binary-encounter-Bethe (BEB) theory on G0W0 levels//ωB97X-D3(BJ) gives gaseous Ga(dmae) (name: (2-dimethylaminoethoxo)gallium) (remark: not checked against measurements) an electron energy at the ionization cross section maximum of 77 eV. binary-encounter-Bethe (BEB) theory on G0W0 levels//ωB97X-D3(BJ) predicts that gaseous CH4 (name: methane) (remark: not checked against measurements) has an electron energy at the ionization cross section maximum of 74 eV. binary-encounter-Bethe (BEB) theory on G0W0 levels//ωB97X-D3(BJ) predicts that gaseous GaF2I (name: difluoroiodogallium) (remark: not checked against measurements) has an electron energy at the ionization cross section maximum of 82 eV. binary-encounter-Bethe (BEB) theory on G0W0 levels//ωB97X-D3(BJ) predicts that gaseous (SiMe2OMe)2O (name: 1,3-dimethoxytetramethyldisiloxane) (remark: not checked against measurements) has an electron energy at the ionization cross section maximum of 76 eV. binary-encounter-Bethe (BEB) theory on G0W0 levels//ωB97X-D3(BJ) gives gaseous Sn(dmamp) (name: (1-dimethylamino-2-methyl-2-propoxo)tin) (remark: not checked against measurements) an electron energy at the ionization cross section maximum of 70 eV. binary-encounter-Bethe (BEB) theory on G0W0 levels//ωB97X-D3(BJ) predicts that gaseous AlHMe (name: hydrido(methyl)aluminium) (remark: not checked against measurements) has an electron energy at the ionization cross section maximum of 57 eV. binary-encounter-Bethe (BEB) theory on G0W0 levels//ωB97X-D3(BJ) gives gaseous SiF3(SMe) (name: trifluoro(methanethiolato)silane) (remark: not checked against measurements) an electron energy at the ionization cross section maximum of 88 eV. binary-encounter-Bethe (BEB) theory on G0W0 levels//ωB97X-D3(BJ) gives gaseous InF(OH)2 (name: fluorodihydroxoindium) (remark: not checked against measurements) an electron energy at the ionization cross section maximum of 102 eV.